First-principles data

Calculations on the (100) surface of CaPdPtGe$_2$ in I$\bar{4}$m2, #119 (4.3 Å film) with r²SCAN yield a work function of 3.98 eV.
With SevenNet-0 (machine-learned potential), we obtain for Sc5S2 in C2/c an isotropic shear modulus μ (Hill approximation) of 35.50 GPa, a Young's modulus (Voigt–Reuss–Hill average) of 92.89 GPa, a Poisson's ratio (Hill) of 0.308, an isotropic aggregate V$_P$ of 6.045 km s⁻¹, a transverse elastic wave velocity in the polycrystal of 3.181 km s⁻¹ and a Debye temperature from elastic wave velocities of 393.2 K.
With HSE06, we obtain for the neutral gallium vacancy in YRu$_2$Ga$_2$C in P4/mmm, #123 (24-atom cell) a DOS within ~0.4 eV of E$_F$ of 0.300 states/eV per atom.
With r2SCAN+rVV10, we obtain for TaI$_3$Br in C2/m, #12 an E$_{form}$ of -0.94 eV atom⁻¹.
Calculations on a sulfur substitutional on oxygen (site 6 of 8) in HfSnGe$_2$O$_8$ in Pm, #6 (1 in 32) with DD-RSH-CAM yield a theoretical largest energy gap near the Fermi level of 3.643 eV and a theoretical HOMO-LUMO gap of 3.643 eV.
Calculations on HfTi$_4$C$_2$N$_3$ in C2/m, #12 with HSE06 (remark: doubtful: it includes the strain energy of another functional's geometry) yield an E$_{form}$ of -1.53 eV atom⁻¹.
Calculations on KAgF$_6$ in R$\bar{3}$m, #166 with LDA yield an E$_{form}$ of -1.57 eV atom⁻¹.
Calculations on the (10-10) surface of Nb2Co3Sn in P63/mmc (4.3 Å film) with PBEsol (remark: doubtful) yield a near-E$_F$ spin polarization of -10.84 %.
With HISS, we obtain for the (10-11) surface of AlB2-type TaB2 in P6/mmm (4.1 Å film) a DOS within ~0.2 eV of E$_F$ of 0.182 states/eV per atom.
Calculations on a thin (010)-oriented layer of Sc$_3$Sb$_2$Te (about 12 Å thick ({110} on the underlying cubic axes), with Nb for the outermost Sb) with HSE06 yield a DOS within ~0.2 eV of E$_F$ of 0.845 states/eV per atom.
Calculations on a neutral Cr-on-Mo antisite (next to 2 Cr, 8 Ir and 2 Mo) in Mo2CrIr5 in Amm2 (32-atom cell) with HSEsol yield a DOS within ~0.4 eV of E$_F$ of 0.496 states/eV per atom.
Calculations on the (100) surface of VIr$_8$ in I4/mmm, #139 (8.1 Å film) with HSE06 yield a DOS within ~0.2 eV of E$_F$ of 0.670 states/eV per atom.